formula & space group & case & method & maximum S²σ/τ at room temperature for abs(S) ≥ 100 μV/K [×10¹⁰ W/(m K² s)] \\
\hline
Cd1 Na2 S4 Sn1 & #82 & free holes & HSE06 + SOC & 4.2 \\